Simulation summary

Calculations on gaseous ZnEt(SiMe3) (name: ethyl(trimethylsilyl)zinc) with G0W0@ωB97X-D3(BJ)//ωB97X-D3(BJ) (remark: not checked against measurements) yield a binding energy of occupied level 2 counted down from the HOMO, degenerate levels counted once of 10.4 eV, a binding energy of occupied level 3 counted down from the HOMO, degenerate levels counted once of 10.7 eV, a binding energy of occupied level 4 counted down from the HOMO, degenerate levels counted once of 12.1 eV, a binding energy of occupied level 5 counted down from the HOMO, degenerate levels counted once of 12.4 eV, a binding energy of occupied level 6 counted down from the HOMO, degenerate levels counted once of 13.6 eV and a binding energy of occupied level 7 counted down from the HOMO, degenerate levels counted once of 14.1 eV.
With G0W0@ωB97X-D3(BJ)//ωB97X-D3(BJ), we obtain for gaseous In(OMe) (name: methoxoindium) (remark: not checked against measurements) a binding energy of occupied level 2 counted down from the HOMO, degenerate levels counted once of 9.4 eV, a binding energy of occupied level 3 counted down from the HOMO, degenerate levels counted once of 10.4 eV, a binding energy of occupied level 4 counted down from the HOMO, degenerate levels counted once of 14.3 eV, a binding energy of occupied level 5 counted down from the HOMO, degenerate levels counted once of 14.6 eV, a binding energy of occupied level 6 counted down from the HOMO, degenerate levels counted once of 14.9 eV and a binding energy of occupied level 7 counted down from the HOMO, degenerate levels counted once of 21.1 eV.
With G0W0@ωB97X-D3(BJ)//ωB97X-D3(BJ), we obtain for gaseous XeF2 (name: xenon difluoride) (remark: not checked against measurements) a binding energy of occupied level 2 counted down from the HOMO, degenerate levels counted once of 13.7 eV, a binding energy of occupied level 3 counted down from the HOMO, degenerate levels counted once of 14.7 eV, a binding energy of occupied level 4 counted down from the HOMO, degenerate levels counted once of 16.0 eV, a binding energy of occupied level 5 counted down from the HOMO, degenerate levels counted once of 17.8 eV, a binding energy of occupied level 6 counted down from the HOMO, degenerate levels counted once of 26.5 eV and a binding energy of occupied level 7 counted down from the HOMO, degenerate levels counted once of 35.9 eV.
With G0W0@ωB97X-D3(BJ)//ωB97X-D3(BJ), we obtain for gaseous SnCl3(OtBu) (name: (tert-butoxo)trichlorotin) (remark: not checked against measurements) a binding energy of occupied level 2 counted down from the HOMO, degenerate levels counted once of 11.2 eV, a binding energy of occupied level 3 counted down from the HOMO, degenerate levels counted once of 12.1 eV, a binding energy of occupied level 4 counted down from the HOMO, degenerate levels counted once of 12.4 eV, a binding energy of occupied level 5 counted down from the HOMO, degenerate levels counted once of 12.6 eV, a binding energy of occupied level 6 counted down from the HOMO, degenerate levels counted once of 13.0 eV and a binding energy of occupied level 7 counted down from the HOMO, degenerate levels counted once of 13.6 eV.
Calculations on gaseous SbMe2Ph (name: dimethyl(phenyl)antimony) with G0W0@ωB97X-D3(BJ)//ωB97X-D3(BJ) (remark: not checked against measurements) yield a binding energy of occupied level 2 counted down from the HOMO, degenerate levels counted once of 9.1 eV, a binding energy of occupied level 3 counted down from the HOMO, degenerate levels counted once of 10.3 eV, a binding energy of occupied level 4 counted down from the HOMO, degenerate levels counted once of 10.7 eV, a binding energy of occupied level 5 counted down from the HOMO, degenerate levels counted once of 12.2 eV, a binding energy of occupied level 6 counted down from the HOMO, degenerate levels counted once of 12.6 eV and a binding energy of occupied level 7 counted down from the HOMO, degenerate levels counted once of 13.2 eV.
Calculations on gaseous InH(NMe3) (name: hydrido(trimethylamine)indium) with G0W0@ωB97X-D3(BJ)//ωB97X-D3(BJ) (remark: not checked against measurements) yield a binding energy of occupied level 2 counted down from the HOMO, degenerate levels counted once of 9.5 eV, a binding energy of occupied level 3 counted down from the HOMO, degenerate levels counted once of 11.8 eV, a binding energy of occupied level 4 counted down from the HOMO, degenerate levels counted once of 13.6 eV, a binding energy of occupied level 5 counted down from the HOMO, degenerate levels counted once of 13.9 eV, a binding energy of occupied level 6 counted down from the HOMO, degenerate levels counted once of 14.7 eV and a binding energy of occupied level 7 counted down from the HOMO, degenerate levels counted once of 16.6 eV.
Calculations on gaseous Ga(SiMe3)Cl2 (name: dichloro(trimethylsilyl)gallium) with G0W0@ωB97X-D3(BJ)//ωB97X-D3(BJ) (remark: not checked against measurements) yield a binding energy of occupied level 2 counted down from the HOMO, degenerate levels counted once of 11.1 eV, a binding energy of occupied level 3 counted down from the HOMO, degenerate levels counted once of 11.4 eV, a binding energy of occupied level 4 counted down from the HOMO, degenerate levels counted once of 11.6 eV, a binding energy of occupied level 5 counted down from the HOMO, degenerate levels counted once of 11.9 eV, a binding energy of occupied level 6 counted down from the HOMO, degenerate levels counted once of 12.6 eV and a binding energy of occupied level 7 counted down from the HOMO, degenerate levels counted once of 14.1 eV.
Calculations on gaseous SnH3Me (name: trihydrido(methyl)tin) with G0W0@ωB97X-D3(BJ)//ωB97X-D3(BJ) (remark: not checked against measurements) yield a binding energy of occupied level 2 counted down from the HOMO, degenerate levels counted once of 11.6 eV, a binding energy of occupied level 3 counted down from the HOMO, degenerate levels counted once of 14.4 eV, a binding energy of occupied level 4 counted down from the HOMO, degenerate levels counted once of 16.8 eV and a binding energy of occupied level 5 counted down from the HOMO, degenerate levels counted once of 22.5 eV.